compound  symmetry  case  method  remark  log₁₀ D (D in m²/s) at 100 °C  log₁₀ D (D in m²/s) at 400 °C  log₁₀ D (D in m²/s) at 800 °C  activation energy for diffusion from the Arrhenius slope at 400 °C [eV]  log10 of the diffusion pre-exponential factor D0 (m²/s) at 400 °C
IrSi  Pnma, No. 62  interstitial sulfur (S_i) diffusion, on the way S takes a site of Si and pushes that atom out, in the fastest direction, along [001]  PBEsol + harmonic transition-state theory on rescaled r2SCAN geometries and vibrations  not checked against measurements; one saddle of the network is mostly a move of host atoms, with an assumed prefactor; most of the impurity would be trapped at vacancies, so a measured diffusivity would be lower  -28.1  -18.2  -13.6  1.63  -5.9